Relaxed structures from a DFT study of these cases, among others:
- the reaction HBr(g) → HBr(surface, split or whole) on initially bare GaN(10-10), after adsorbing 1.0 HBr per nm²
- the reaction HBr(g) → HBr(surface, split or whole) on initially bare GaN(10-10), after adsorbing 2.0 HBr per nm²
- the reaction HBr(g) → HBr(surface, split or whole) on initially bare GaN(10-10), after adsorbing 3.0 HBr per nm²
- the removal of one surface atom as GaBr3(g) on initially bare GaN(10-10), after adsorbing 3.0 HBr per nm²
- the removal of one surface atom as NH3(g) on initially bare GaN(10-10), after adsorbing 3.0 HBr per nm²
- the reaction HBr(g) → HBr(surface, split or whole) on initially bare GaN(10-10), after adsorbing 4.1 HBr per nm²
- the removal of one surface atom as GaBr3(g) on initially bare GaN(10-10), after adsorbing 4.1 HBr per nm²
- the removal of one surface atom as NH3(g) on initially bare GaN(10-10), after adsorbing 4.1 HBr per nm²

They can include metastable forms and reference structures, such as a clean host or a free molecule. Learned potentials proposed many of the starting structures, and made any amorphous part.

The surface at one coverage (BrGa48HN48), relaxed in r2SCAN+rVV10 with the first 48 atoms held:
98
Lattice="10.8451 0 0 -4.9375 9.0948 0 0 0 29" pbc="T T F"
N 8.517 0.959 2
N 0.464 2.475 2
N 3.256 3.991 2
N 6.048 5.507 2
N -2.005 7.022 2
N 0.787 8.538 2
Ga 1.319 0.9 2.248
Ga 4.111 2.416 2.248
Ga 6.903 3.932 2.249
Ga -1.15 5.448 2.248
Ga 1.642 6.963 2.248
Ga 4.434 8.479 2.248
Ga 6.825 0.746 2.797
Ga -1.228 2.262 2.797
Ga 1.564 3.777 2.797
Ga 4.356 5.293 2.797
Ga -3.697 6.809 2.797
Ga -0.904 8.325 2.797
N 3.105 0.939 2.881
N 5.897 2.455 2.882
N -2.155 3.97 2.882
N 0.637 5.486 2.881
N 3.429 7.002 2.881
N -4.624 8.518 2.881
N 7.118 0.207 4.729
N -0.935 1.723 4.729
N 1.857 3.238 4.729
N 4.649 4.754 4.729
N -3.404 6.27 4.729
N -0.612 7.786 4.729
Ga -0.011 0.02 4.779
Ga 2.781 1.536 4.779
Ga 5.574 3.052 4.779
Ga -2.48 4.567 4.779
Ga 0.313 6.083 4.779
Ga 3.105 7.599 4.779
N 1.699 0.199 5.649
Ga 8.215 1.515 5.622
N 4.491 1.715 5.649
Ga 0.163 3.03 5.622
N 7.283 3.232 5.65
Ga 2.955 4.546 5.622
N -0.77 4.747 5.649
Ga 5.747 6.062 5.622
N 2.023 6.262 5.649
Ga -2.306 7.577 5.622
N 4.815 7.778 5.649
Ga 0.486 9.093 5.622
Ga 1.393 0.763 7.495
N 8.517 0.954 7.484
Ga 4.192 2.27 7.506
N 0.463 2.476 7.483
Ga 6.974 3.792 7.51
N 3.26 3.988 7.484
Ga -1.073 5.306 7.509
N 6.052 5.513 7.484
Ga 1.721 6.827 7.509
N -2.003 7.02 7.474
Ga 4.513 8.332 7.506
N 0.78 8.539 7.485
Ga 9.59 2.301 8.345
Ga 1.546 3.822 8.345
Ga 6.803 0.774 8.357
N 3.083 0.954 8.398
N 5.879 2.479 8.405
N 8.669 3.999 8.396
Ga 4.346 5.327 8.357
N 0.624 5.519 8.396
Ga -3.69 6.835 8.379
N 3.418 7.031 8.405
Ga -0.929 8.333 8.379
N -4.624 8.545 8.398
N 9.924 1.688 10.245
N 1.878 3.207 10.245
N -3.384 6.272 10.246
N -0.624 7.77 10.247
N 7.129 0.18 10.259
Ga 2.838 1.523 10.266
Ga 5.589 3.019 10.343
Ga 8.367 4.551 10.334
N 4.666 4.731 10.259
Ga 0.326 6.073 10.333
Ga 3.123 7.568 10.343
Ga 5.877 9.061 10.266
Ga 0.08 3.183 10.845
Ga 5.338 0.124 10.899
Ga 8.134 1.66 10.883
Ga 2.877 4.694 10.883
Ga 5.688 6.202 10.899
N 1.704 0.191 11.092
N 4.485 1.71 11.135
N 7.282 3.234 11.127
N -0.768 4.745 11.083
N 2.021 6.265 11.127
N 4.822 7.781 11.135
Ga -2.303 7.571 11.194
H 1.569 0.438 12.073
Br -2.086 7.162 13.461

The surface at one coverage (Br2Ga48H2N48), relaxed in r2SCAN+rVV10 with the first 48 atoms held:
100
Lattice="10.8451 0 0 -4.9375 9.0948 0 0 0 29" pbc="T T F"
N 8.517 0.959 2
N 0.464 2.475 2
N 3.256 3.991 2
N 6.048 5.507 2
N -2.005 7.022 2
N 0.787 8.538 2
Ga 1.319 0.9 2.248
Ga 4.111 2.416 2.248
Ga 6.903 3.932 2.249
Ga -1.15 5.448 2.248
Ga 1.642 6.963 2.248
Ga 4.434 8.479 2.248
Ga 6.825 0.746 2.797
Ga -1.228 2.262 2.797
Ga 1.564 3.777 2.797
Ga 4.356 5.293 2.797
Ga -3.697 6.809 2.797
Ga -0.904 8.325 2.797
N 3.105 0.939 2.881
N 5.897 2.455 2.882
N -2.155 3.97 2.882
N 0.637 5.486 2.881
N 3.429 7.002 2.881
N -4.624 8.518 2.881
N 7.118 0.207 4.729
N -0.935 1.723 4.729
N 1.857 3.238 4.729
N 4.649 4.754 4.729
N -3.404 6.27 4.729
N -0.612 7.786 4.729
Ga -0.011 0.02 4.779
Ga 2.781 1.536 4.779
Ga 5.574 3.052 4.779
Ga -2.48 4.567 4.779
Ga 0.313 6.083 4.779
Ga 3.105 7.599 4.779
N 1.699 0.199 5.649
Ga 8.215 1.515 5.622
N 4.491 1.715 5.649
Ga 0.163 3.03 5.622
N 7.283 3.232 5.65
Ga 2.955 4.546 5.622
N -0.77 4.747 5.649
Ga 5.747 6.062 5.622
N 2.023 6.262 5.649
Ga -2.306 7.577 5.622
N 4.815 7.778 5.649
Ga 0.486 9.093 5.622
Ga 1.399 0.761 7.507
N 8.516 0.96 7.473
Ga 4.185 2.273 7.507
N 0.459 2.474 7.485
Ga 6.976 3.797 7.494
N 3.26 3.994 7.485
Ga -1.07 5.308 7.507
N 6.048 5.508 7.473
Ga 1.716 6.821 7.507
N -2.009 7.021 7.485
Ga 4.507 8.345 7.493
N 0.791 8.541 7.485
Ga 6.823 0.78 8.37
N 3.091 0.965 8.406
Ga 9.59 2.282 8.371
N 5.893 2.486 8.397
Ga 1.549 3.806 8.36
N 8.666 3.991 8.397
Ga 4.354 5.327 8.371
N 0.622 5.512 8.406
Ga 7.121 6.829 8.371
N 3.424 7.033 8.396
Ga -0.92 8.354 8.36
N 6.197 8.539 8.396
N 7.14 0.2 10.233
N 9.903 1.701 10.233
N 4.672 4.747 10.234
N 7.435 6.247 10.234
Ga 0.036 0.025 10.268
Ga 2.8 1.501 10.348
Ga 5.545 3.015 10.269
N 1.872 3.212 10.264
Ga -2.433 4.571 10.269
Ga 0.331 6.048 10.348
Ga 3.075 7.562 10.268
N -0.597 7.759 10.264
Ga 5.364 0.137 10.893
Ga 0.079 3.156 10.893
Ga 2.895 4.685 10.893
Ga -2.39 7.703 10.893
N 1.693 0.191 11.125
N 4.502 1.716 11.125
N 7.293 3.213 11.084
N -0.776 4.738 11.125
N 2.033 6.263 11.125
N 4.824 7.762 11.08
Ga 8.212 1.521 11.163
Ga 5.743 6.07 11.161
H 7.137 3.5 12.054
H 4.669 8.048 12.05
Br 8.529 0.936 13.393
Br 6.043 5.516 13.401

The surface at one coverage (Br3Ga48H3N48), relaxed in r2SCAN+rVV10 with the first 48 atoms held:
102
Lattice="10.8451 0 0 -4.9375 9.0948 0 0 0 29" pbc="T T F"
N 8.517 0.959 2
N 0.464 2.475 2
N 3.256 3.991 2
N 6.048 5.507 2
N -2.005 7.022 2
N 0.787 8.538 2
Ga 1.319 0.9 2.248
Ga 4.111 2.416 2.248
Ga 6.903 3.932 2.249
Ga -1.15 5.448 2.248
Ga 1.642 6.963 2.248
Ga 4.434 8.479 2.248
Ga 6.825 0.746 2.797
Ga -1.228 2.262 2.797
Ga 1.564 3.777 2.797
Ga 4.356 5.293 2.797
Ga -3.697 6.809 2.797
Ga -0.904 8.325 2.797
N 3.105 0.939 2.881
N 5.897 2.455 2.882
N -2.155 3.97 2.882
N 0.637 5.486 2.881
N 3.429 7.002 2.881
N -4.624 8.518 2.881
N 7.118 0.207 4.729
N -0.935 1.723 4.729
N 1.857 3.238 4.729
N 4.649 4.754 4.729
N -3.404 6.27 4.729
N -0.612 7.786 4.729
Ga -0.011 0.02 4.779
Ga 2.781 1.536 4.779
Ga 5.574 3.052 4.779
Ga -2.48 4.567 4.779
Ga 0.313 6.083 4.779
Ga 3.105 7.599 4.779
N 1.699 0.199 5.649
Ga 8.215 1.515 5.622
N 4.491 1.715 5.649
Ga 0.163 3.03 5.622
N 7.283 3.232 5.65
Ga 2.955 4.546 5.622
N -0.77 4.747 5.649
Ga 5.747 6.062 5.622
N 2.023 6.262 5.649
Ga -2.306 7.577 5.622
N 4.815 7.778 5.649
Ga 0.486 9.093 5.622
Ga 1.393 0.761 7.492
N 8.52 0.966 7.485
Ga 4.185 2.282 7.504
N 0.466 2.474 7.476
Ga 6.976 3.792 7.507
N 3.249 3.995 7.483
Ga -1.077 5.321 7.493
N 6.057 5.513 7.48
Ga 1.722 6.82 7.503
N -2.02 7.024 7.48
Ga 4.507 8.343 7.494
N 0.785 8.534 7.481
Ga 6.801 0.78 8.352
N 3.078 0.96 8.396
Ga -1.232 2.307 8.364
N 5.88 2.48 8.397
Ga 1.544 3.797 8.381
N -2.159 4.012 8.397
Ga 4.361 5.314 8.374
N 0.617 5.505 8.398
Ga 7.138 6.819 8.417
N 3.429 7.031 8.401
Ga -0.933 8.343 8.365
N 6.209 8.535 8.402
Ga -0.001 0.007 10.224
N -0.91 1.711 10.224
N 4.663 4.745 10.222
N -0.611 7.762 10.211
N 7.133 0.17 10.26
Ga 2.831 1.542 10.269
Ga 5.579 3.03 10.339
N 1.852 3.219 10.254
Ga 8.335 4.549 10.272
Ga 0.361 6.084 10.272
N 7.434 6.273 10.284
Ga 3.086 7.541 10.275
Ga 5.336 0.117 10.9
Ga 8.149 1.659 10.861
Ga 2.903 4.664 10.918
N 1.712 0.175 11.086
N 4.49 1.705 11.114
N 7.295 3.227 11.083
N -0.759 4.73 11.09
N 2.027 6.249 11.119
N 4.83 7.771 11.098
Ga 0.153 3.036 11.168
Ga 5.738 6.032 11.202
Ga -2.289 7.577 11.173
H 1.56 0.474 12.053
H -0.912 5.021 12.06
H 4.682 8.025 12.077
Br 0.352 2.369 13.392
Br 5.579 5.45 13.432
Br -1.693 7.187 13.386

The surface at one coverage (Br4Ga48H4N48), relaxed in r2SCAN+rVV10 with the first 48 atoms held:
104
Lattice="10.8451 0 0 -4.9375 9.0948 0 0 0 29" pbc="T T F"
N 8.517 0.959 2
N 0.464 2.475 2
N 3.256 3.991 2
N 6.048 5.507 2
N -2.005 7.022 2
N 0.787 8.538 2
Ga 1.319 0.9 2.248
Ga 4.111 2.416 2.248
Ga 6.903 3.932 2.249
Ga -1.15 5.448 2.248
Ga 1.642 6.963 2.248
Ga 4.434 8.479 2.248
Ga 6.825 0.746 2.797
Ga -1.228 2.262 2.797
Ga 1.564 3.777 2.797
Ga 4.356 5.293 2.797
Ga -3.697 6.809 2.797
Ga -0.904 8.325 2.797
N 3.105 0.939 2.881
N 5.897 2.455 2.882
N -2.155 3.97 2.882
N 0.637 5.486 2.881
N 3.429 7.002 2.881
N -4.624 8.518 2.881
N 7.118 0.207 4.729
N -0.935 1.723 4.729
N 1.857 3.238 4.729
N 4.649 4.754 4.729
N -3.404 6.27 4.729
N -0.612 7.786 4.729
Ga -0.011 0.02 4.779
Ga 2.781 1.536 4.779
Ga 5.574 3.052 4.779
Ga -2.48 4.567 4.779
Ga 0.313 6.083 4.779
Ga 3.105 7.599 4.779
N 1.699 0.199 5.649
Ga 8.215 1.515 5.622
N 4.491 1.715 5.649
Ga 0.163 3.03 5.622
N 7.283 3.232 5.65
Ga 2.955 4.546 5.622
N -0.77 4.747 5.649
Ga 5.747 6.062 5.622
N 2.023 6.262 5.649
Ga -2.306 7.577 5.622
N 4.815 7.778 5.649
Ga 0.486 9.093 5.622
Ga 1.391 0.768 7.494
N 8.516 0.961 7.474
Ga 4.182 2.283 7.494
N 0.474 2.486 7.481
Ga 6.978 3.794 7.501
N 3.242 3.988 7.481
Ga -1.077 5.316 7.494
N 6.047 5.509 7.474
Ga 1.714 6.83 7.494
N -1.995 7.033 7.481
Ga 4.509 8.342 7.501
N 0.773 8.536 7.481
Ga 6.803 0.763 8.365
N 3.091 0.965 8.411
Ga -1.231 2.289 8.365
N 5.874 2.473 8.393
Ga 1.553 3.799 8.413
N -2.158 4 8.393
Ga 4.335 5.311 8.365
N 0.623 5.512 8.411
Ga -3.7 6.837 8.365
N 3.405 7.02 8.393
Ga -0.916 8.346 8.413
N -4.627 8.548 8.393
N 7.122 0.185 10.213
Ga 2.781 1.537 10.238
N -0.919 1.707 10.213
N 4.653 4.732 10.213
Ga 0.312 6.084 10.238
N -3.388 6.255 10.213
Ga 5.626 3.055 10.27
N 1.857 3.238 10.278
Ga 8.334 4.525 10.27
Ga 3.158 7.602 10.27
N -0.612 7.786 10.278
Ga 5.865 9.072 10.27
Ga 8.156 1.625 10.908
Ga 5.687 6.172 10.908
N 1.712 0.179 11.091
N 4.501 1.694 11.091
N 7.292 3.215 11.109
N -0.757 4.727 11.091
N 2.033 6.241 11.091
N 4.823 7.762 11.109
Ga 5.445 0.005 11.174
Ga 0.145 3.016 11.174
Ga 2.976 4.553 11.174
Ga -2.324 7.563 11.174
H 1.529 0.462 12.058
H 4.365 2.001 12.058
H -0.94 5.009 12.058
H 1.896 6.548 12.058
Br 0.142 2.292 13.382
Br 3.585 4.162 13.382
Br -2.328 6.839 13.382
Br 1.116 8.709 13.382

The surface at one coverage (Br6Ga48H6N48), relaxed in r2SCAN+rVV10 with the first 48 atoms held:
108
Lattice="10.8451 0 0 -4.9375 9.0948 0 0 0 29" pbc="T T F"
N 8.517 0.959 2
N 0.464 2.475 2
N 3.256 3.991 2
N 6.048 5.507 2
N -2.005 7.022 2
N 0.787 8.538 2
Ga 1.319 0.9 2.248
Ga 4.111 2.416 2.248
Ga 6.903 3.932 2.249
Ga -1.15 5.448 2.248
Ga 1.642 6.963 2.248
Ga 4.434 8.479 2.248
Ga 6.825 0.746 2.797
Ga -1.228 2.262 2.797
Ga 1.564 3.777 2.797
Ga 4.356 5.293 2.797
Ga -3.697 6.809 2.797
Ga -0.904 8.325 2.797
N 3.105 0.939 2.881
N 5.897 2.455 2.882
N -2.155 3.97 2.882
N 0.637 5.486 2.881
N 3.429 7.002 2.881
N -4.624 8.518 2.881
N 7.118 0.207 4.729
N -0.935 1.723 4.729
N 1.857 3.238 4.729
N 4.649 4.754 4.729
N -3.404 6.27 4.729
N -0.612 7.786 4.729
Ga -0.011 0.02 4.779
Ga 2.781 1.536 4.779
Ga 5.574 3.052 4.779
Ga -2.48 4.567 4.779
Ga 0.313 6.083 4.779
Ga 3.105 7.599 4.779
N 1.699 0.199 5.649
Ga 8.215 1.515 5.622
N 4.491 1.715 5.649
Ga 0.163 3.03 5.622
N 7.283 3.232 5.65
Ga 2.955 4.546 5.622
N -0.77 4.747 5.649
Ga 5.747 6.062 5.622
N 2.023 6.262 5.649
Ga -2.306 7.577 5.622
N 4.815 7.778 5.649
Ga 0.486 9.093 5.622
Ga 1.391 0.768 7.493
N 8.511 0.97 7.48
Ga 4.179 2.29 7.48
N 0.462 2.478 7.483
Ga 6.975 3.8 7.493
N 3.25 4.001 7.48
Ga -1.082 5.322 7.48
N 6.046 5.51 7.483
Ga 1.714 6.831 7.493
N -2.011 7.033 7.48
Ga 4.503 8.354 7.479
N 0.785 8.542 7.483
Ga 6.814 0.765 8.4
N 3.102 0.969 8.39
Ga -1.237 2.282 8.4
N 5.874 2.474 8.39
Ga 1.553 3.797 8.4
N -2.159 4 8.39
Ga 4.347 5.313 8.4
N 0.613 5.506 8.39
Ga 7.137 6.828 8.4
N 3.425 7.032 8.39
Ga -0.914 8.345 8.4
N 6.198 8.537 8.39
Ga 10.82 0.015 10.215
N 7.127 0.207 10.243
Ga 2.794 1.545 10.215
N 9.905 1.715 10.243
Ga 5.559 3.047 10.216
N 1.866 3.239 10.243
Ga -2.467 4.577 10.215
N 4.644 4.747 10.243
Ga 0.298 6.078 10.215
N -3.396 6.27 10.243
Ga 3.117 7.609 10.215
N -0.617 7.779 10.243
N 1.708 0.184 10.992
N 7.292 3.216 10.991
N 2.03 6.249 10.991
N 4.513 1.676 11.125
N -0.748 4.707 11.125
N 4.836 7.739 11.125
Ga 8.208 1.529 11.171
Ga 0.187 2.985 11.209
Ga 2.946 4.561 11.172
Ga 5.771 6.017 11.208
Ga -2.314 7.592 11.171
Ga 0.51 9.048 11.208
H 1.552 0.471 11.964
H 7.136 3.503 11.964
H 1.875 6.535 11.964
H 4.343 1.989 12.086
H -0.918 5.022 12.086
H 4.666 8.053 12.086
Br 0.65 2.136 13.321
Br 6.23 5.166 13.321
Br 0.969 8.202 13.321
Br 8.273 1.415 13.472
Br 3.003 4.453 13.473
Br -2.251 7.473 13.471

The surface at one coverage (Br9Ga48H9N48), relaxed in r2SCAN+rVV10 with the first 48 atoms held:
114
Lattice="10.8451 0 0 -4.9375 9.0948 0 0 0 29" pbc="T T F"
N 8.517 0.959 2
N 0.464 2.475 2
N 3.256 3.991 2
N 6.048 5.507 2
N -2.005 7.022 2
N 0.787 8.538 2
Ga 1.319 0.9 2.248
Ga 4.111 2.416 2.248
Ga 6.903 3.932 2.249
Ga -1.15 5.448 2.248
Ga 1.642 6.963 2.248
Ga 4.434 8.479 2.248
Ga 6.825 0.746 2.797
Ga -1.228 2.262 2.797
Ga 1.564 3.777 2.797
Ga 4.356 5.293 2.797
Ga -3.697 6.809 2.797
Ga -0.904 8.325 2.797
N 3.105 0.939 2.881
N 5.897 2.455 2.882
N -2.155 3.97 2.882
N 0.637 5.486 2.881
N 3.429 7.002 2.881
N -4.624 8.518 2.881
N 7.118 0.207 4.729
N -0.935 1.723 4.729
N 1.857 3.238 4.729
N 4.649 4.754 4.729
N -3.404 6.27 4.729
N -0.612 7.786 4.729
Ga -0.011 0.02 4.779
Ga 2.781 1.536 4.779
Ga 5.574 3.052 4.779
Ga -2.48 4.567 4.779
Ga 0.313 6.083 4.779
Ga 3.105 7.599 4.779
N 1.699 0.199 5.649
Ga 8.215 1.515 5.622
N 4.491 1.715 5.649
Ga 0.163 3.03 5.622
N 7.283 3.232 5.65
Ga 2.955 4.546 5.622
N -0.77 4.747 5.649
Ga 5.747 6.062 5.622
N 2.023 6.262 5.649
Ga -2.306 7.577 5.622
N 4.815 7.778 5.649
Ga 0.486 9.093 5.622
Ga 1.375 0.765 7.486
N 8.519 0.974 7.451
Ga 4.183 2.292 7.492
N 0.463 2.48 7.487
Ga 6.98 3.804 7.489
N 3.252 3.993 7.485
Ga -1.077 5.317 7.488
N 6.047 5.51 7.489
Ga 1.717 6.831 7.492
N -2.012 7.029 7.473
Ga 4.486 8.348 7.49
N 0.785 8.542 7.459
Ga 6.822 0.744 8.412
N 3.094 0.966 8.414
Ga 9.601 2.269 8.398
N 5.88 2.48 8.41
Ga 1.555 3.798 8.403
N -2.163 3.996 8.407
Ga 4.341 5.315 8.406
N 0.623 5.5 8.397
Ga -3.705 6.831 8.401
N 3.417 7.011 8.395
Ga -0.904 8.345 8.36
N 6.197 8.538 8.399
Ga 10.777 0.003 10.222
N 7.171 0.203 10.152
Ga 2.665 1.519 10.202
N -0.935 1.727 10.249
Ga 5.651 3.113 10.205
Ga -2.443 4.584 10.234
Ga 0.35 6.061 10.234
N -3.38 6.272 10.247
Ga 3.055 7.633 10.231
N -0.649 7.711 10.163
N 1.86 3.247 10.266
N 4.651 4.741 10.26
H -0.026 8.381 10.627
N 1.661 0.147 11.064
Ga 8.153 1.467 11.08
N 7.342 3.226 11.091
N -0.737 4.724 11.123
N 2.027 6.259 11.096
N 4.814 7.725 11.095
Ga 0.158 3.002 11.211
Ga 2.953 4.571 11.236
Ga 5.766 6.05 11.19
Ga -2.293 7.579 11.183
Br 4.567 1.546 11.716
H 1.506 0.465 12.028
H 7.165 3.525 12.056
H -0.898 5.044 12.083
H 1.848 6.569 12.093
H 4.657 8.017 12.064
Br 8.084 0.634 13.33
Br 0.345 2.219 13.378
Br 6.305 5.515 13.367
Br -1.607 7.414 13.384
Br 3.156 4.182 13.492
N 1.577 6.955 13.889
H 1.096 7.813 14.142
H 1.053 6.191 14.304
H 2.472 6.965 14.369
Br 5.259 1.668 15.516
Ga 7.535 1.726 15.707
Br 8.546 3.765 15.698
Br 8.518 0.031 16.868
